Computed values

Calculations on Sr12Zn5In (Immm) with r²SCAN yield a ρλ product along the least favorable axis of 54.5 ×10⁻¹⁶ Ω m² and a degree of transport spin polarisation of -5 %. Calculations on Y6NiGa2 (P-62m) with r²SCAN yield a ρλ product along the least favorable axis of 71.4 ×10⁻¹⁶ Ω m² and a degree of transport spin polarisation of 6 %.